Formula & Space group & Case & Theory & Remark & Result \\
\hline
amorphous indium gallium oxide with an atomic In:Ga ratio of 1:2 & - & O atom (bonded to 2 In and 1 Ga; 2.78 Å from the defect) at an O vacancy holding two H (charge 0; as two H on metals; the missing O was bonded to 4 Ga; nearest metals Ga at 1.6 Å, Ga at 2.1 Å, Ga at 2.3 Å, Ga at 2.3 Å and Ga at 3.2 Å) & HSE06 on r²SCAN geometries & such values missed their lab check; a learned potential made the glass & C_Q(¹⁷O) 6.16 MHz \\
orthorhombic Y$_{3}$WB$_{7}$ & Cmcm & crystal structure from r2SCAN, cell edges a, c, b in order of increasing length & r²SCAN + spin-orbit coupling + Boltzmann transport with a constant relaxation time & the same calculation in r2SCAN missed its lab check on Hall coefficients for a constant mean free path & low-field ordinary Hall constant at 295 K for a field applied along the a direction (positive if hole-like) -27.2 ×10⁻¹⁰ m³/C; low-field Hall coefficient R$_{0}$ for H ∥ b at T = 295 K -73.5 ×10⁻¹⁰ m³/C; weak-field ordinary Hall constant at 295 K for a c-axis field (positive if hole-like) -3.64 ×10⁻¹⁰ m³/C; direction-averaged ordinary low-field Hall coefficient R$_{H}$ at 295 K (negative for electrons) -34.8 ×10⁻¹⁰ m³/C \\
near-interface O vacancy in SiO$_{2}$/Si(001) & - & 5.9 Å into the amorphous SiO2 from interface 1, total charge 0, reaction: Si-Si + HF → Si-F + H-Si & r²SCAN+rVV10 & one path at one site in one model; not checked against measurements & activation barrier in the forward direction 0.65 eV; activation energy for the reverse reaction, E$_{a}$,r 2.59 eV; ΔE$_{rxn}$ -1.93 eV \\
bare (100) face of TiN & - & bis(ethylcyclopentadienyl)ruthenium adsorbed on a full inhibitor layer of trimethoxy(phenyl)silane (bound by SiPh(OMe)3 → SiC8H11O2* + CH3O*; 1.1 per nm²), less one molecule per cell,, cell footprint 1.78 nm² & r²SCAN+rVV10 & not checked against measurements & E$_{ads}$ of the molecule (negative = bound) -1.27 eV \\
amorphous InGaZnO4 & - & O atom (bonded to 1 Ga and 3 Zn; to 1 In, 1 Ga and 2 Zn without the defect; 2.46 Å from the defect) at interstitial H (charge -1; as a hydroxyl; nearest metals Zn at 2.3 Å, Ga at 2.4 Å, Zn at 2.6 Å, Ga at 2.7 Å and Zn at 2.7 Å) & r2SCAN & not checked against measurements; a learned potential made the glass; the structure isn't a minimum in HSE06; it may ionize in a larger cell; metals trap two of the electrons, and in HSE06 such forms are almost never as stable as charge +1; includes a lasting rearrangement of the glass; without the cell's charged background, about 0.2 eV higher per unit of positive charge; with the core hole its sign may differ & O 1s XPS binding energy shift (initial-state approximation) referenced to the mean of all O sites in the defect-free film -0.45 eV; O 1s binding energy shift without final-state effects, relative to the same atom in the absence of the defect 0.04 eV \\
rutile TiO$_{2}$ & - & point defect $\mathrm{Ni_{i}}$ & HSE06 & - & nearest-neighbor Ni-O distance (charge state +4) 1.80 angstrom; nearest-neighbor Ni-O distance (charge state +3) 1.78 angstrom; nearest-neighbor Ni-O distance (charge state +2) 1.89 angstrom; nearest-neighbor Ni-O distance (charge state +1) 1.88 angstrom; nearest-neighbor Ni-O distance (charge state 0) 1.89 angstrom \\
gas-phase dissociative ionization e⁻ + GeEt3 → GeEt2 + C2H5⁺ + 2 e⁻ & - & - & r²SCAN-D4//ωB97X-D3(BJ) & not checked against measurements & reaction threshold energy from thermochemistry at 0 K 10.19 eV \\
reaction Rh(CH2CHCHCH2)(Cp)* → Rh(cyclo[CCHCHCHCH])(CH2CHCHCH2)* + H* on Rh(111) & - & - & RPBE//rev-vdW-DF2 & this method puts whole depositions too far uphill & reaction energy for separately adsorbed reactants and products -0.59 eV \\
O⁺ fragment ion production via e⁻ + SiOBr → SiBr + O⁺ + 2e⁻ in the gas phase & - & - & B2GP-PLYP-D3(BJ)//ωB97X-D3(BJ) & not checked against measurements & reaction threshold energy from thermochemistry at 0 K 19.26 eV \\
the reaction Ru(cymene)(tmm)* → Ru(CH2C(CH)CH2)(cymene)* + H* on Ru(0001) precovered with 10.1 H per nm² & - & 1.59 nm² cell, cymene: p-cymene, tmm: trimethylenemethane & rev-vdW-DF2 & this method missed its lab check on clean surfaces' barriers; the search may have missed a lower arrangement of the layer; the clean surface's value is doubtful & difference in gas-referenced transition-state energy between the covered and clean surfaces (covered − clean) 0.21 eV \\
the second transition state in the aqueous cleavage of the Si-F bond of Si(OH)F2-F by water & - & 3 further explicit waters, in pure water, associative path; at this point: H transfer & B3LYP-D4/C-PCM & - & silicon–fluorine separation along the bond to the leaving group 1.703 angstrom; absolute value of the imaginary frequency 397 1/cm \\
cubic Ge & Fd$\bar{3}$m & fully relaxed (001)[100] shear deformation & r2SCAN & not checked against measurements & engineering shear strain γ$_{m}$ corresponding to the stress maximum 23.6 % \\
a-Si$_{3}$N$_{4}$ with 4.3 NH$_{2}$/nm² and 4.3 NH/nm² & - & reaction [C11H19O2]* + MoCl5 → Cl* + [C11H19O2]MoCl4 at a full inhibitor layer of 2,2,6,6-tetramethyl-3,5-heptanedione (enol) (bound by Hthd + NH2* → C11H19O2* + NH3; 1.7 per nm²), cell footprint 1.16 nm² & r²SCAN+rVV10 & not checked against measurements; a structure isn't fully relaxed; from a constrained structure, not a true saddle; its edge-sharing tetrahedra may be unusually reactive; its electronic state is in doubt; one patch of a glass that a learned potential made; the slab has a lower form & activation energy E$_{a}$ referenced to the adsorbed state 5.21 eV \\
bare silicon (100) with p(2×2) dimer buckling & - & one impact of a neutral 25 eV Ar atom, 0° off normal, aimed 0.1 Å from the uppermost Si, initial line of flight 0.10 Å from top Si and 1.82 Å from Si at depth 1.4 Å, T$_{sub}$ = 0 K, depth w.r.t. the uppermost host atom (+ below, − above) & r²SCAN molecular dynamics & one trajectory, not a mean & potential energy change at 57.2 fs 10.61 eV; potential energy change at 98.5 fs 16.20 eV; potential energy change at 182.1 fs 16.48 eV; potential energy change at 260.1 fs 14.95 eV; potential energy change at 323.1 fs 13.65 eV; potential energy change at 383.1 fs 11.32 eV \\
amorphous mixed oxide of indium, gallium and zinc in the atomic proportions 1:3:6 & - & O atom (of a hydroxyl; neighbours Zn at 1.92 Å (which has 3 O), Zn at 2.04 Å (5 O); H at 0.990 Å; 0.99 Å from the defect) at an O vacancy holding two H (charge +2; as one H on metal and a hydroxyl; the missing O was bonded to 1 In, 1 Ga and 2 Zn; nearest metals Ga at 1.9 Å, Zn at 2.0 Å, Zn at 2.2 Å, In at 3.1 Å and Ga at 3.5 Å) & r2SCAN & such values missed their lab check; a learned potential made the glass; the sign means little, as η is near 1 & C_Q(¹⁷O) -4.34 MHz; asymmetry parameter of the nuclear quadrupole interaction 0.89 \\
cubic Cu$_{3}$Au & Pm$\bar{3}$m & 1/2[1$\bar{1}$0](111) slip, interplanar spacing at the slip plane 2.12 Å, 2% biaxial tensile strain in the slip plane & LDA on r²SCAN geometries & not checked against measurements & unstable stacking energy, atoms relaxed laterally as well as along the fault normal 361 mJ/m² \\
bare W(110) surface & - & reaction [CH3O3S]* + Mo(CO)6 → [CH3O3S]Mo(CO)5* + CO at a full inhibitor layer of methanesulfonic acid (bound by MeSO3H → CH3SO3* + ½ H2; 6.1 per nm²), less one molecule per cell,, cell footprint 1.48 nm² & r²SCAN+rVV10 & - & transition-state Bader charge of the reacting O atom -1.41 e; transition-state Bader charge of the reacting Mo atom 1.45 e; transition-state Bader charge of the reacting C atom 1.16 e \\
gas-phase dissociative electron attachment e⁻ + HfF2(NMe2) → HfF2⁻ + NMe2 & - & - & B2GP-PLYP-D3(BJ)//ωB97X-D3(BJ) & not checked against measurements & reaction threshold energy from thermochemistry at 0 K 3.19 eV \\
gaseous SnMe3(dmae) & - & name: (2-dimethylaminoethoxo)trimethyltin & ωB97X-D3(BJ) & - & centre-to-ligand Sn–C distance 2.129 angstrom; interatomic distance d(Sn-O) 1.987 angstrom; interatomic distance d(Sn-N) 3.044 angstrom; minimum bond angle θ(C–Sn–C) 108 degrees; largest carbon–tin–carbon bond angle 117 degrees; minimum bond angle θ(C–Sn–N) 78 degrees \\
gaseous AlH(PH3) & - & name: hydrido(phosphine)aluminium & ωB97M-V//ωB97X-D3(BJ) & - & weight of Al-centered 3s orbitals in the vertical-ionization hole orbital 42 %; weight of Al-centered 3p orbitals in the vertical-ionization hole orbital 32 %; weight of H-centered 1s orbitals in the vertical-ionization hole orbital 20 %; r.m.s. radius of the orbital that loses an electron on vertical ionisation 1.9 angstrom \\
boron-doped 4H-SiC (P6_3mc) containing 3.0×10²¹ cm⁻³ of substitutional B_Si (6.25% of that sublattice) & - & dopants: neutral and periodic, site: hexagonal, neighbors: 4 C, lattice: undoped r2SCAN, site symmetry: 3m, SOC: off & TASK on r²SCAN geometries & not checked against measurements; another form is close in energy, and other methods may prefer it & energy shift on doping of the lowest component of the split conduction band minimum 0.164 eV; spectral weight of the lowest level of the split conduction band edge 77 %; change in energy on doping of the second-lowest level arising from the conduction band edge splitting 0.523 eV; spectral weight of the second-lowest level of the split conduction band edge 16 % \\
H$_{2}$O$_{2}$ + Ge(OH)(SiH$_{3}$)$_{3}$ → H$_{2}$O + Ge(OH)(SiH$_{3}$)$_{2}$(OSiH$_{3}$) (in water) & - & non-ionized species at 1 mol·L⁻¹ in pure water, solvent not modeled explicitly & PBE0-D3(BJ)/SMD//B3LYP-D4 & checked against only a few measurements & Gibbs free energy of reaction at 25 °C -417.7 kJ/mol \\
wurtzite AlN & P63mc & Al on N's site, charge -1, spin 1/2, about Cs symmetry, nucleus: N with 4 Al at 1.85 to 1.93 Å, 3.33 Å from the atom with the most spin, mean of 2 alike & PBEsol on HSE06 geometries & - & isotropic ¹⁴N hfcc 3.53 MHz; dipolar hyperfine coupling T of ¹⁴N (A∥ = A$_{iso}$ + 2T) 0.86 MHz; Voronoi atomic spin population ρ 0.016 electrons \\
CI$_{2}$⁺ formation from gas-phase CI$_{3}$ (e⁻ + CI$_{3}$ → CI$_{2}$⁺ + I + 2e⁻) & - & - & CCSD(T)//ωB97X-D3(BJ) & not checked against measurements & reaction threshold energy from thermochemistry at 0 K 9.96 eV \\
gas-phase reaction Mo(OiPr)6 + H2O → Mo(OH)(OiPr)5 + iPrOH & - & - & PBE0-D3(BJ) & not checked against measurements & heat of reaction at 298 K (ΔH, negative if exothermic) 17.4 kJ/mol; reaction entropy at a temperature of 298 K and a pressure of 1 bar 41 J/(mol K) \\
amorphous mixed oxide of indium, gallium and zinc in the atomic proportions 1:3:2 & - & O atom (bonded to 2 Ga and 1 Zn; 3.02 Å from the defect) at an O vacancy holding two H (charge 0; as two H on metals; the missing O was bonded to 2 Ga and 1 Zn; nearest metals Ga at 1.9 Å, Ga at 2.0 Å, Zn at 2.2 Å, Ga at 3.1 Å and Ga at 3.2 Å) & LAK on r²SCAN geometries & such values missed their lab check; a learned potential made the glass & C_Q(¹⁷O) 3.98 MHz \\
near-interface Si2O≡Si• center with added H in Al$_{2}$O$_{3}$/Si(001) & - & depth 0.6 Å in the Si, lower (001) face against Al$_{2}$O$_{3}$, interface 2 & r2SCAN & one site in one model; this method missed its lab check & Si-H bond distance, charge state 0 1.485 angstrom; harmonic Si–H stretching wavenumber in charge state 0 2181 1/cm; Si-H stretching-mode wavenumber including anharmonicity, charge state 0 2107 1/cm; harmonic ν̃(Si–D) for defect charge 0 1569 1/cm; anharmonic Si-D LVM wavenumber, q = 0 1531 1/cm \\
interstitial O in amorphous In-Ga-Zn oxide (In:Ga:Zn = 10:1:1) & - & at a site where it rests at charge 0 as a peroxide ion, with O bonded to In at 2.13 Å, In at 2.20 Å, and O bonded to In at 2.14 Å, In at 2.29 Å, In at 2.47 Å & HISS & a learned potential made the glass; not checked against measurements, and a related check on crystals missed; a single hole may be bound too weakly; one site in one model & effective electron correlation energy (U) -0.40 eV \\
cubic Ir & Fm$\bar{3}$m & point defect $\mathrm{Fe_{Ir}}$ & PBEsol + defect scattering theory & spin-orbit coupling would change it; the functionals differ widely & Δρ$_{0}$/c in the dilute limit 2.10 μΩ cm per at.% \\
dissociative (e,2e) ionization of gas-phase Sc(OH)$_{2}$ to OH⁺ and neutral Sc(OH) & - & - & B2GP-PLYP-D3(BJ)//ωB97X-D3(BJ) & not checked against measurements & reaction threshold energy from thermochemistry at 0 K 18.15 eV \\
AlH(CH3) adsorbed on Al-terminated θ-CuAl2(001) precovered with 2.2 acac per nm² & - & 1.83 nm² cell, acac: acetylacetonate & r²SCAN+rVV10//rev-vdW-DF2 & the same calculation in rev-vdW-DF2 missed its lab check on clean surfaces; the surface itself rearranges; the layer has a lower arrangement that the search missed & E$_{form}$ (ref. Al(s), CH$_{4}$(g)) -0.39 eV \\
amorphous In-Zn oxide (In:Zn = 1:3) & - & In atom (bonded to 6 O; 3.08 Å from the defect) at interstitial H (charge -1; as H on metal; nearest metals In at 2.0 Å, In at 2.1 Å, Zn at 2.4 Å, Zn at 2.6 Å and Zn at 2.7 Å) & r2SCAN & not checked against measurements; a learned potential made the glass; usually not the lowest form at this charge; without the cell's charged background, about 0.2 eV higher per unit of positive charge; with the core hole its sign may differ & In 1s XPS binding energy shift (initial-state approximation) referenced to the mean of all In sites in the defect-free film -0.14 eV; In 1s binding energy shift without final-state effects, relative to the same atom in the absence of the defect -0.01 eV \\